Formula	Space group	Case	Method	Computed band gap [eV]
cubic LiLuNiGe(110) surface	F-43m, No. 216	6.5 Å thick layer	HSE	0.00
monoclinic Ba4Ag2O(010) surface	P21/m, No. 11	11.7 Å thick layer	r²SCAN	0.00